DFT results

At the r2SCAN+rVV10 level, PtGeSe4 (space group C2/m) shows an elastic modulus c46 of -6.8 GPa.

According to r²SCAN, NiAs-type chromium monoselenide has an elastic modulus c11 of 111 GPa, an elastic modulus c12 of 80.8 GPa, an elastic modulus c13 of 57.9 GPa, an elastic modulus c33 of 148 GPa and an elastic modulus c44 of 23.8 GPa.

At the r²SCAN level, Ga2Co4LaCa2 (space group C2/m) shows an elastic modulus c11 of 96.1 GPa, an elastic modulus c12 of 30.4 GPa, an elastic modulus c13 of 42.8 GPa, an elastic modulus c22 of 140 GPa, an elastic modulus c23 of 52.0 GPa and an elastic modulus c33 of 131 GPa.

At the r²SCAN level, NiS2 (space group Pnnm) shows an elastic modulus c11 of 209 GPa, an elastic modulus c12 of 50.9 GPa, an elastic modulus c13 of 50.8 GPa, an elastic modulus c22 of 195 GPa, an elastic modulus c23 of 43.5 GPa and an elastic modulus c33 of 160 GPa.

According to r2SCAN+U, FeZnMg14O16 (space group Pmmm) has an elastic modulus c44 of 139 GPa, an elastic modulus c55 of 139 GPa and an elastic modulus c66 of 138 GPa.

According to r²SCAN, SnPtSe (space group Pca2_1) has an elastic modulus c44 of 52.0 GPa, an elastic modulus c55 of 53.4 GPa and an elastic modulus c66 of 52.5 GPa.

At the r²SCAN level, Hf2Ni3Pt3 (space group Pmmm) shows an elastic modulus c11 of 316 GPa, an elastic modulus c12 of 166 GPa, an elastic modulus c13 of 167 GPa, an elastic modulus c22 of 346 GPa, an elastic modulus c23 of 172 GPa and an elastic modulus c33 of 343 GPa.

According to r²SCAN, Nb2Pd (space group Fmmm) has an elastic modulus c44 of 64.7 GPa, an elastic modulus c55 of 89.7 GPa and an elastic modulus c66 of 95.8 GPa.